DFT results

unsupported 8-cation-layer (110) slab cleaved from ferroelectric o-HfO2 (Pca21), top and bottom surfaces each with 3 adsorbed H2O per 36 Å² cell, polar direction c / r2SCAN+rVV10 (remark: not checked against measurements; sensitive to the arrangement of H; the k-mesh can miss a band edge) / average bulk-based EA of the two surfaces: 0.80 eV
the gas-phase dissociative ionization e⁻ + SiHF → SiH + F⁺ + 2 e⁻ / CCSD(T)//ωB97X-D3(BJ) (remark: not checked against measurements) / thermodynamic threshold energy at 0 K: 23.49 eV
amorphous oxide with a metal composition of In:Ga:Zn = 4:2:3, O atom (of a hydroxyl; neighbours Zn at 2.10 Å (which has 4 O), In at 2.16 Å (6 O), In at 2.25 Å (6 O); H at 0.989 Å; 0.99 Å from the defect) at interstitial H (charge +1; as a hydroxyl; nearest metals Zn at 2.4 Å, Zn at 2.5 Å, Ga at 2.6 Å, In at 2.7 Å and In at 2.8 Å) / HSE06 ΔSCF on r2SCAN geometries (remark: a learned potential made the glass; without the cell's charged background, about 0.2 eV higher per unit of positive charge) / O 1s BE shift vs. mean O BE of the defect-free film: 1.20 eV
acetylacetone (enol) adsorbed on fluorinated wurtzite ZnO(10-10), with 11.9 F per nm², undissociated, 0.75 molecules/nm² / ωB97M-V//r2SCAN+rVV10 (remark: not checked against measurements; the surface is metastable, as it has a lower form; at best metastable, as a reacted form is lower in r2SCAN+rVV10; a bond of the surface opens) / binding energy to the surface (negative if bound): -1.31 eV
product complex of the gas-phase protolysis Ru(EtCp)(dmpd) + HI → Ru(EtCp)I + Hdmpd, singlet; Hdmpd: 2,4-dimethyl-1,3-pentadiene, dmpd: 2,4-dimethylpentadienyl / PBE0-D3(BJ)//ωB97X-D3(BJ) (remark: not checked against measurements) / enthalpy relative to the separated reactants at 298 K: -101.1 kJ mol⁻¹
*CH3C(O)NCH → *CH3C(O)NC + *H over Ru(0001) / r2SCAN+rVV10//rev-vdW-DF2 (remark: not checked against measurements) / reaction energy for separately adsorbed reactants and products: -0.36 eV
gas-phase reaction InBr3(C2H4) → InBr3 + C2H4 / r2SCAN-D4//PBE0-D3(BJ) (remark: this method missed its lab check) / BDE_298: 48.1 kJ mol⁻¹
gas-phase dissociation GaMe(SiMe3) → Ga(SiMe3) + CH3 / B2GP-PLYP-D3(BJ)//ωB97X-D3(BJ) (remark: not checked against measurements) / bond strength (BDE, 0 K): 1.78 eV
the gas-phase ion-pair formation e⁻ + TaOF2 → TaOF⁺ + F⁻ + e⁻ / B2GP-PLYP-D3(BJ)//ωB97X-D3(BJ) (remark: not checked against measurements) / thermodynamic threshold energy at 0 K: 11.42 eV
aluminum arsenide, B interstitial defect / DFT (r2SCAN) (remark: the guest may have taken a host atom's site) / B–As nearest-neighbour bond length for charge +3: 2.15 Å
amorphous oxide with a metal composition of In:Ga:Zn = 2:1:3, O atom (bonded to 1 In and 3 Zn; 3.35 Å from the defect) at interstitial H (charge +1; as a hydroxyl; nearest metals In at 2.3 Å, Zn at 2.5 Å, In at 2.6 Å, Zn at 3.0 Å and In at 3.1 Å) / DFT (r2SCAN) (remark: such values missed their lab check; a learned potential made the glass) / ¹⁷O quadrupole coupling C_Q (eQV_zz/h): -2.27 MHz / quadrupolar asymmetry parameter ηQ: 0.89
V_N in a TiN(001)/a-ZrO2/TiN(001) stack, at a depth of 4.2 Å into the electrode from interface 1, bonded to 6 Ti, 8.6×10¹³ cm⁻² / hybrid DFT (HSE06) (remark: one site in one model; the oxide holds a little charge at the Fermi level; only its sign was checked against measurements) / change in n-type Schottky barrier height, ΔSBH_n (positive with rising EWF): -0.06 eV